{"compound": "AcAlSi", "space_group": "P6̄m2", "method": "PBE", "net moment [μB per atom]": 0.00}
{"compound": "KNaAl₂O₄", "space_group": "I4̄", "method": "r2SCAN", "net moment [μB per atom]": 0.00}
{"compound": "Na₂LiHSe₂", "space_group": "R3m", "method": "PBE", "net moment [μB per atom]": 0.00}
{"compound": "W₁₈BeAl₂Si₃", "space_group": "Pmmm", "method": "r2SCAN", "net moment [μB per atom]": 0.00}
{"compound": "NiSi₅P₄", "space_group": "I4̄", "method": "r²SCAN+rVV10", "net moment [μB per atom]": 0.00}
{"compound": "AgS", "space_group": "R3m", "method": "r2SCAN", "net moment [μB per atom]": 0.00}
{"compound": "Hg₂GeO₄", "space_group": "Fddd", "method": "HSE06", "net moment [μB per atom]": 0.00}
{"compound": "BaCu₂Sb₂", "space_group": "I4/mmm", "method": "r2SCAN", "net moment [μB per atom]": 0.00}